Simulation summary

Within r²SCAN with half a core hole, the O atom (of those within 4 Å) whose 1s level changes most at an O vacancy (charge 0) in a-InGaO (In:Ga = 1:2) (remark: such values missed their lab check; a learned potential made the glass; some sites may ionize in a larger cell; some sites include a lasting rearrangement of the glass) is found to have a site-averaged oxygen K-edge X-ray absorption centroid shift (33 sites, each referenced to the same atom without the defect) of -0.11 eV, a shift of the intensity-weighted mean energy of the oxygen K-edge absorption from the same atom's defect-free value, minimum over 33 sites of -0.81 eV, a maximum signed shift among 33 sites of the O K-edge NEXAFS centroid from that of the same atom in the defect-free cell of 0.49 eV, an O K-edge XAS centroid shift std. dev. (1σ, 33 sites) of 0.27 eV, a centroid shift of the O K-edge X-ray absorption, same atom with versus without the defect, mean over 4 sites bonded to 3 Ga of -0.13 eV and a first-moment (centroid) shift ΔE of the O K-edge absorption versus the same atom in the defect-free host, mean for the 9 sites coordinated to 2 In and 1 Ga of 0.04 eV.